| Crystal | Space group | System | Functional | Result |
|---|---|---|---|---|
| Ca₂Cu₉Au | Immm, No. 71 | - | r2SCAN | r2SCAN square-wire resistivity ρ (w = 8 nm, T = 300 K) 12.6 μΩ cm |
| (110)-oriented Sc₂GaAl surface | Fm3̄m, No. 225 | - | r2SCAN+rVV10 | WF 3.8 eV |
| LiCu2GaTi2O8 | Imm2 | - | r2SCAN+U | lowest optical phonon frequency at Γ 93 1/cm |
| Cu2TiTe3 | Imm2 | temperature: 600, bands: hse06, carriers: holes, doping: 19 | strained cells' levels (r2SCAN, without spin-orbit coupling) | DP constant for holes 2.5 eV |